* AuPt9Nb2 (No. 123), neutral Au antisite on the Nb site (AuNb), 24-atom cell, from the pure elements: r²SCAN energy of formation 3.36 eV
* Ni5Ru4V4 (100) surface (No. 87), 4.6 Å film: LDA DOS within ~0.2 eV of EF 1.028 states/eV per atom
* Ni4Pd2Co (11-20) surface (No. 160), 6.4 Å film: optPBE-vdW (remark: doubtful: it includes the strain energy of another functional's geometry) surface energy per unit area 1.86 J/m^2
* ordered K1.5Na0.5ZnSn (No. 6), neutral Zn antisite on the Na site (ZnNa), 32-atom cell, from the pure elements: r²SCAN (remark: doubtful) energy of formation 1.18 eV
* HfTaNb2S8 (C2/m), sheet, 1 layer: r2SCAN+D3(BJ) ΔHf -1.31 eV per atom
* Hf4ScN4 (001) surface (No. 87), 4.5 Å film: r²SCAN vacuum work function 2.50 eV
* CSi7 (No. 12): r²SCAN average volume per atom 18.5 Å³ per atom
* GeSi9C2 (Pmm2), Pb substituting for Si (site 2 of 9), 1 in 36: r2SCAN+SOC DOS within ~0.4 eV of EF 0.056 states/eV per atom
* InAl5P2Sb4 (Cm): PBEsol modulus of rigidity (Hill average) 30.75 GPa, Young's modulus (Voigt–Reuss–Hill average) 78.60 GPa, νH 0.278, HV (empirical estimate) 4.643 GPa
* GaAl3N3Sb, neutral Sb vacancy in a sheet, 32-atom cell: TM (remark: doubtful) DOS within ~0.4 eV of EF 0.152 states/eV per atom
* MnPt3Cu (Cmcm), (001) surface, 5.8 Å film: HSE06 (remark: not the ground state) vacuum work function 4.85 eV
* OsSbTe (010) surface (No. 14), 9.8 Å film: LDA calculated band gap 0.00 eV
* Na2SrCoO4 (I-4), (100) surface, 14.2 Å film: PBEsol surface energy per unit area 0.78 J/m^2
* Ge3S2I2 (C2/m): r2SCAN+rVV10 average volume per atom 27.7 Å³ per atom
* Ni6MnSb (No. 187), Pd-on-Ni substitution (PdNi) (site 2 of 2), 1 in 18: PBEsol (remark: not the ground state) DOS within ~0.4 eV of EF 1.098 states/eV per atom, spin polarisation of the electronic states near the Fermi level 6.04 %, cell spin magnetic moment 13.73 μ_B, largest atomic spin magnetic moment 3.429 μ_B
* SnPbSe2, neutral Se antisite on the Pb site (SePb) in a sheet, 36-atom cell: rVV10 (remark: doubtful) electron affinity 5.26 eV